Calculated properties

Q: What does r2SCAN give for the (101) face of Fe$_2$Pt (#139)?
A: The vacuum work function is 4.26 eV.

Task: estimate the r2SCAN result for the (310) face of antiperovskite Sc$_3$TlC.
Answer: vacuum work function 3.21 eV

Task: estimate the r2SCAN result for the (10$\bar{1}$1) face of Ti$_4$SiC$_2$ (#194).
Answer: vacuum work function 3.83 eV

Task: estimate the r2SCAN result for the (411) surface of Ag8In (I4/mmm).
Answer: vacuum work function 4.28 eV

Q: What does r2SCAN give for the (110) face of Hf$_2$NbAl (#123)?
A: The vacuum work function is 4.41 eV.

Q: What does r2SCAN give for the (101) face of ScPdGa (#62)?
A: The vacuum work function is 3.73 eV.

Q: What does r2SCAN give for the (310) face of A15 W?
A: The vacuum work function is 4.50 eV.
Experimentally, W (Im-3m) has a work function of 4.5 eV ((310) face, cold field emitter).

Task: estimate the r2SCAN result for the (10$\bar{1}$3) face of Ni2In-type MnPtGa.
Answer: vacuum work function 4.31 eV

Q: What does r²SCAN+rVV10 give for the (102) surface of NaIn2Ga (P4/mmm)?
A: The vacuum work function is 3.39 eV.

Q: What does r²SCAN+rVV10 give for the (100) surface of BiPdSe (P213)?
A: The vacuum work function is 4.61 eV.

Task: estimate the r²SCAN+rVV10 result for the (001) face of HfCu (#63).
Answer: vacuum work function 4.14 eV

Q: What does r²SCAN+rVV10 give for the (103) face of Mg$_7$Au$_2$In (#139)?
A: The vacuum work function is 3.52 eV.

Q: What does r2SCAN give for the (111) face of SrAgGe$_2$ (#63)?
A: The vacuum work function is 3.34 eV.

Task: estimate the r2SCAN result for the (0001) face of corundum-type V$_2$O$_3$ (#167).
Answer: vacuum work function 3.39 eV
When V2O3 (R-3c) is measured, the work function is 4.9 eV (average for clean surface).

Task: estimate the r2SCAN result for the (103) Fe2Ge2Nd surface (I4/mmm).
Answer: vacuum work function 3.87 eV

Q: What does r2SCAN give for the (11$\bar{2}$3) face of Hf$_2$AuAl$_3$ (#166)?
A: The vacuum work function is 4.16 eV.